ScSbGe2Te2 in P4mm was studied in PET-MAD-S 1.6 (machine-learned potential), where its volume equals 24.1 Å³ per atom.
orthorhombic ordered InP0.25As0.75 in Cmm2 was studied in GGA-PBE (remark: doubtful), where its elastic Debye temperature equals 217.7 K.
Within GGA-PBEsol, trigonal CdZnSSe in P3m1 (remark: without LO-TO splitting) is found to have a highest zone-center phonon of 279 cm⁻¹.
Within revPBE, rhombohedral In2GaAlO6 in R3 (+2% uniaxial strain along [0001]) is found to have a hole mass (harmonic mean over directions) of 1.642 m_e.
Within SevenNet-l3i5 (machine-learned potential), tetragonal Sr3ZrRuO7 in I4mm is found to have a volume of 14.6 Å³ per atom.
trigonal TaWMoS6 in P3m1 (-0.75% biaxial strain in the (0001) plane) was studied in rVV10, where its density of states within about 0.2 eV of the Fermi level equals 0.276 states/eV per atom, its energy relative to the unstrained cell equals 1.670 meV/atom and its mean in-plane stress, positive in tension equals -1.955 GPa.
Within SevenNet-0 (machine-learned potential), MnAl2O4 spinel in Fd-3m (-2.4% biaxial strain in the (001) plane, other dimensions held) is found to have an energy relative to the unstrained cell of 15.74 meV/atom and a mean in-plane stress, positive in tension of -10.85 GPa.
Within PET-OMAD-S+D3(BJ) (machine-learned potential), monoclinic ordered In0.75Ga0.25S in Cm is found to have a bulk modulus of 38 GPa.
Within optB86b-vdW, orthorhombic LiAuS2 in Pnnm (remark: doubtful: it includes the strain energy of another functional's geometry) is found to have a formation energy of -0.59 eV per atom.
Within PET-OMat-S+D3(BJ) (machine-learned potential), monoclinic Hg2SO4 in P2/c (-2% biaxial strain in the (001) plane) is found to have an energy relative to the unstrained cell of 2.100 meV/atom and a mean in-plane stress, positive in tension of -0.913 GPa.
tetragonal ordered Hg0.5Zn0.5Te in P-4m2 (-3% biaxial strain in the (110) plane) was studied in GGA-PBE, where its lowest optical phonon at the zone centre (negative if imaginary) equals 26.21 cm⁻¹.
monoclinic La2Sc2InN5 in C2/m was studied in r²SCAN, where its hole mass (harmonic mean over directions) equals 0.742 m_e.